First-principles data

Rb2MgCaF6 (Fm-3m) by TPSSh -> theoretical band gap Eg 8.4 eV
Cs₄NaLiB₂P₄ (#8) by r2SCAN -> theoretical density 3.172 g/cc, average nearest-neighbor distance ⟨dNN⟩ 2.489 Å, lattice parameter a 12.59 Å, cell parameter along the b axis 5.351 Å, length of lattice vector c 12.42 Å, β (conventional cell) 117.7 degrees